Task: estimate the PBE result for SnGe2Te3 in Cm ((100)-plane biaxial strain: -3%).
Answer: first-shell Te bond distance (max.) 3.607 Å and perpendicular strain ε⊥ along the (100) normal 1.360 %

Task: estimate the PBE result for mercury zinc telluride (Hg2ZnTe3) in C2 (uniaxial [100] strain of -0.5%).
Answer: first-shell Te bond distance (max.) 2.762 Å and average lateral strain 0.266 %